First-principles data

VNi₁₄Ga (#123), Ag(Ni) (site 1 of 5), 1/28 substitution by r2SCAN (remark: doubtful) => lattice constant a 4.988 Å, cell length c 7.044 Å, doped-site bond distance d_avg, averaged over the 12 nearest neighbours 2.551 Å, ΔV_atom/V_atom 1.822 %
VZrCN (R-3m), (11-20) surface, 4.6 Å film by HSE06 => computed energy band gap 0.00 eV
BaIrPdIn₂ (#129), (100)-oriented surface, 7.0 Å thick layer by HSEsol+SOC => electron work function 3.63 eV
MgYPdAu (#216) by PBEsol => elastic stiffness coefficient c44 20.15 GPa, Poisson's ratio (Voigt–Reuss–Hill average) 0.400, vL (polycrystal) 3.725 km/s, polycrystalline transverse sound velocity 1.523 km/s, Debye temperature from elastic constants 191.5 K
CuZnRhO₄ (#74), Cd(Zn), 1/4 substitution by r2SCAN => lattice constant a 5.735 Å, b-axis lattice constant 6.068 Å, cell length c 8.950 Å, doped-site bond distance d_avg, averaged over the 4 nearest neighbours 2.148 Å, ΔV_atom/V_atom 2.780 %
TaNbNi (#70), (100)-oriented surface, 3.8 Å thick layer by HSE06 => computed energy band gap 0.00 eV
IrCoNi₂Al₄ (#107), (100)-oriented surface, 8.0 Å thick layer by HSE06 (remark: doubtful: it includes the strain energy of another functional's geometry) => surface formation energy 1.97 J m⁻²
V₃Mo (#225), neutral Vac(V) (next to 8 V), supercell size: 32 atoms by r2SCAN => mean radial displacement of the defect's first coordination shell (positive outward) -0.038 Å, largest displacement magnitude among host-lattice atoms 0.038 Å
GaAl₂PAs₂ (#71), (001)-oriented surface, 11.3 Å thick layer by r2SCAN => surface formation energy 0.67 J m⁻²
ScZr₇ (#71), (100)-oriented surface, 7.8 Å thick layer by N12 (remark: doubtful: it includes the strain energy of another functional's geometry) => surface formation energy 1.97 J m⁻²
fergusonite gadolinium niobate, In(Nb), 1/4 substitution by r2SCAN => cell spin magnetic moment 26 μB, highest spin moment of any atom 6.746 μB
In₃AlP₃Sb (#6), neutral Al(In) (next to 4 P), supercell size: 32 atoms by r2SCAN => mean radial displacement of the defect's first coordination shell (positive outward) -0.141 Å, largest displacement magnitude among host-lattice atoms 0.147 Å
Ca₃Mg₄ (#139), (101)-oriented surface, 11.1 Å thick layer by MEAM (force field) => surface formation energy 0.65 J m⁻²
ScIn₃GaN₅ (#160), (112̄0)-oriented surface, 6.9 Å thick layer by HSE06 => valence band maximum below the vacuum level 5.43 eV
FeAuZn (#129) by vdW-DF-cx => N(E) within ~0.4 eV of EF 0.573 states/eV per atom, spin polarisation of the electronic states near the Fermi level -35.36 %, highest spin moment of any atom 2.421 μB
La₂Ir₃ZnGe₄ (#21), neutral V(La), supercell size: 30 atoms by HSE06 => N(E) within ~0.4 eV of EF 0.407 states/eV per atom